* cubic cobalt triphosphide (space group Im3̄): r2SCAN B0 158 GPa; vs lab value: bulk modulus = 152 GPa (skutterudite)
* rhombohedral AlZnAsS (space group R3m): HSE06 valence band complexity factor Nv*K* from HSE06 1.3, minimum effective mass of holes over all directions at the HSE06 level 0.32 m₀, HSE06 hole effective mass along the heaviest direction 2.76 m₀, smallest HSE06-calculated vertical energy distance from the hole band to the next band near the VB edge 0.18 eV, assured HSE06 complexity factor for holes 1.3, assured valence-band density of states effective mass at the HSE06 level 0.54 m₀
* orthorhombic calcium orthogermanate (space group Pnma): r2SCAN ε_STH − ε_VBM 2.07 eV, EST (hole) 0.778 eV
* monoclinic In₂S₅ (space group P2₁/c): DD-r²SCANH with spin-orbit coupling calculated band gap 3.54 eV
* cubic InZr₃N (space group Pm3̄m), (111) facet: r2SCAN surface formation energy 1.68 J m-2
* hexagonal Ni₂As (space group P6̄2m), (101̄1) facet: the study of adsorption in HSE06+D4 (starting from r²SCAN's structures) carbon adsorption energy E_ads at the HSE06-D4 level 2.472 eV, adsorption energy E_ads of CH₃ calculated using HSE06 with the D4 dispersion correction 0.31 eV, HSE06-D4 adsorption energy of C relative to that of CH₃ 2.16 eV
* HoRhSb (space group Pnma): r2SCAN V/N 20.9 Å³ per atom
* hexagonal Zn₅Ca (space group P6/mmm): r2SCAN V/N 17.0 Å³ per atom
* tetragonal Al₃TaZr₄ (space group I4/mcm), compare: elements: RPBE RPBE equilibrium volume 20.33 Å³ per atom, formation energy computed using the RPBE functional -0.365 eV atom⁻¹, maximum local magnetic moment (RPBE) 0.20 μ_B
* monoclinic MgSc₈C₅ (space group C2/m): r2SCAN B0 90 GPa
* monoclinic FeSrSbO₅ (space group C2/c): r2SCAN elongation of the equilibrium morphology 1.126, Wulff shape flatness 1.16, percentage area of the main crystallographic form in the equilibrium habit 21 %, area-weighted mean surface energy from the Wulff construction 1.24 J m-2, ΔEf (5 nm particle) -1.980 eV atom⁻¹, equilibrium crystal shape (ECS) sphericity Ψ 0.94
* Cu2SnTe3 (space group Imm2): r²SCAN+rVV10 V/N 28.2 Å³ per atom